{"formula": "LiCu₃O₂", "sg": "R3̄m", "xc": "r2SCAN+D4", "electron effective mass [electron masses]": 1.28}